Simulation summary

Calculations on PtPd₈Ca₃ (R3̄m) with r²SCAN (remark: metallic, and in good metals electrons carry most of the heat) yield a K/G of 2.72, a longitudinal acoustic velocity of 4.53 km/s, a shear sound velocity of 2.25 km/s, a mean sound velocity v_m of 2.53 km/s, a θ_Debye of 286 K and a κ_L,min of 0.72 W/mK.

With r²SCAN, we obtain for Ga₄Cu₃MgY₂ (P4̄m2) a volume per atom of 17.7 A^3/atom.

With r²SCAN, we obtain for ScNi9Al2 (P4/mmm) a hyperbolic window width of 0.00 eV and an average interband dielectric loss factor ε″ over the 800–2500 nm band of 49.

With r²SCAN, we obtain for RhCo₂Ti₆ (Immm) a volume per atom of 15.1 A^3/atom.

Calculations on CoSc₂Ge₂ (C2/m) with r²SCAN yield a shear modulus G of 68.6 GPa, a Young modulus of 171 GPa, a Poisson's ratio of 0.24, a density of 5.75 g/cm^3, a bulk modulus under hydrostatic loading of 111 GPa and a universal elastic anisotropy index of 0.07.

Calculations on AlGaIr₂Ti₂ (P6̄m2) with r²SCAN yield a Ga quadrupolar coupling magnitude of 27.2 MHz, a maximum gallium nuclear quadrupole resonance (NQR) frequency of 13.6 MHz, a V_zz at the Al nucleus of 2.36 ×10²¹ V/m², an Al quadrupolar asymmetry parameter η_Q of 0.01, an Al quadrupolar coupling magnitude of 8.35 MHz and a maximum aluminum nuclear quadrupole resonance (NQR) frequency of 2.51 MHz.

With r²SCAN, we obtain for In₄Rh₂Ba₃ (C2/m) a C11 of 42.9 GPa, a C12 of 34.8 GPa, a C13 of 25.5 GPa, a C22 of 73.8 GPa, a C23 of 27.8 GPa and a C33 of 63.9 GPa.

Calculations on LaCaSi₃ (Cmcm) with r²SCAN yield an average Ca Bader charge of 1.32 e, an average La Bader charge of 1.37 e and an average Si Bader charge of -0.90 e.

With r²SCAN, we obtain for CdNa₂SiO₄ (I4̄) an average Bader volume of Na of 9.0 Å3, an average Bader volume of Cd of 18.0 Å3, an average Bader volume of Si of 2.9 Å3 and an average Bader volume of O of 17.6 Å3.

Calculations on Ga₂Pd (Cmce) with r²SCAN yield a Pd–Ga nearest-neighbor distance of 2.57 Å.

Calculations on GaPt₂Sc (I4/mmm) with r²SCAN yield an unscreened Drude ħω_p of 2.52 eV, a lowest of the three principal unscreened plasma energies of 2.16 eV, a lowest plasmon energy ħω_pl of 13.77 eV, a plasmonic figure of merit −ε′/ε″ at 633 nm of 0.06, a percentage of solar radiation absorbed by an opaque slab of 40 % and a light transmittance τ_v of a 10 nm layer of 23 %.

With r2SCAN+rVV10 shifted to the HSE06 gap, we obtain for Cu₂As₄S₃Cl₂ (P2₁/m) a computed energy difference ΔE (absorption onset minus band gap) of 0.20 eV, a threshold energy for direct absorption of 10 per micrometer of 3.08 eV, a linear absorption coefficient (direct transitions, 589 nm) of 0.00 per μm and an ideal solar cell efficiency for a 0.5 μm thick absorber with direct absorption only of 7.0 %.

Calculations on Pd₆Fe₃Cr (P2₁/m) with HSE yield a computed band-gap energy of 0.00 eV.

Calculations on CsSrNdBr6 (P-31c) with r2SCAN+rVV10 yield a conduction-band effective mass of 11.00 m₀.

Calculations on Y₄C₃ (I4̄3d) with r2SCAN with spin–orbit coupling yield a spin-orbit split-off energy of 0.022 eV, a spin-orbit-induced spin splitting in the valence band of 0.00 meV and a spin splitting of the conduction band of 1 meV.

Calculations on Zn₃Mo (Cmmm) with r²SCAN yield an absorptive part of the interband relative permittivity at 3 eV of 16 and an absorptive part of the interband relative permittivity at 5 eV of 12.